| Compound | Case | Theory | Remark | Result |
|---|---|---|---|---|
| amorphous TiO2 with 4.1 OH/nm² | reaction [C2H3O2]* + Hf(NMe2)4 → NMe2* + [C2H3O2]Hf(NMe2)3* (Hf(NMe2)4 = tetrakis(dimethylamido)hafnium) at a full inhibitor layer of acetic acid (bound by AcOH + OH* → C2H3O2* + H2O; 4.1 per nm²), surface cell area 1.46 nm², p = 10 Pa | transition-state theory on rev-vdW-DF2//r2SCAN+rVV10 | not checked against measurements; a higher saddle may lie on the way; an unconfirmed saddle; one patch of a glass that a learned potential made; with estimated vibrations | Arrhenius activation energy of the reaction from the adsorbed state (250 °C) 0.77 eV; log10 of the rate constant of the reaction from the adsorbed state in s⁻¹ (250 °C) 5.7; log10 of the forward rate per site in s⁻¹, ignoring the reverse reaction (250 °C) -5.6 |
| reaction 2 Ni(CH2CHCH2)2(g) + 6 Al(CH3)2Cl(g) → Ni2Al3(s) + 3 Al(CH3)Cl2(g) + 21/2 C2H2(g) + 13 H2(g) | - | r2SCAN+rVV10//rev-vdW-DF2 | this method missed its lab check, putting depositions too far uphill | electronic reaction energy 26.28 eV; reaction free energy with each gas at 1 bar (200 °C) 12.48 eV; reaction free energy with each gas at 1 bar (300 °C) 10.22 eV; reaction free energy with each gas at 1 bar (400 °C) 7.91 eV |
| aluminum and cerium co-doped monoclinic ZrO2 (P21/c) on 6.25% and 3.12% of cation sites respectively, with 1.56% of O sites vacant for charge compensation | fully relaxed Zr29Al2CeO63 supercell, one special quasi-random structure | r2SCAN+rVV10 | - | density 5.737 g/cm³; effective polar phonon frequency 339 cm-1 |
| Cl adatom layer on the (111) face of nickel | 0.85 nm² surface supercell | optB88-vdW//rev-vdW-DF2 | not checked against measurements | mean formation energy per adsorbate (1.2 per nm², against Cl2(g)) -2.23 eV; mean formation energy per adsorbate (3.5 per nm², against Cl2(g)) -2.23 eV; mean formation energy per adsorbate (4.7 per nm², against Cl2(g)) -2.22 eV; mean formation energy per adsorbate (5.9 per nm², against Cl2(g)) -2.16 eV; mean formation energy per adsorbate (7.1 per nm², against Cl2(g)) -2.08 eV; mean formation energy per adsorbate (8.3 per nm², against Cl2(g)) -2.01 eV |